Computed values

MS2 predicts that Rb2YTe2F [Cmmm] has a harmonic average of the effective mass of holes over crystal directions of 0.545 m0.
In the lab, unstrained Ge3N4 (α, P31c) shows a = 8.202, c = 5.941 Å and a density of 5.25 g/cm³. r2SCAN gives Ge3N4 [P31c] (-1% biaxial strain in the (0001) plane) a lattice parameter a of 8.139 Å, a lattice parameter c of 5.984 Å, a density ρ of 5.300 g cm⁻³, a mean nearest-neighbor separation of 1.827 Å, a shortest Ge–X distance (X in the first shell) of 1.821 Å and a maximum first-shell Ge–neighbour separation r_max of 1.846 Å.
When LaCu2Si2 (I4/mmm) is measured, the band gap is 0 eV (ThCr2Si2 type, a metal, no gap). PBE predicts that lanthanum copper silicide (LaCu2Si2) [I4/mmm] has a calculated E_gap of 0.00 eV.
r2SCAN gives Co2OF2 [I4/mmm] a magnetic moment of 0.00 Bohr magnetons per atom.
r2SCAN gives barium calcium tin oxide (BaCaSn2O6) [P4/mmm] a ΔHf of -2.40 eV per atom.
r2SCAN gives Sn7Si5 [P3m1] (at 1 GPa) an electronic DOS in a window of about ±0.4 eV centered on the Fermi energy of 0.157 states/eV per atom.
PBE+D3(BJ) gives WMo3S8 [Imm2] (+1.6% biaxial strain in the (010) plane) a maximum first-shell S–neighbour separation r_max of 2.419 Å and a lattice strain perpendicular to the (010) planes of -0.518 %.
SCAN gives vanadium niobium oxide (VNbO4) [Pc] a calculated E_gap of 0.00 eV.